Simulation summary

the gas-phase oxidative-addition TS for Pt(CH₃)₂(CO) + HBr → PtH(CH₃)₂Br(CO) (on the S = 0 spin surface) was studied in ωB97X-D3(BJ), where its breaking Br–H bond length equals 1.86 Å, its MBO of the breaking Br–H bond equals 0.37, its Pt-Br distance (forming bond) equals 2.55 Å, its MBO(Pt···Br) for the bond being formed equals 0.54, its Pt-H distance (forming bond) equals 1.59 Å and its MBO(Pt···H) for the bond being formed equals 0.67.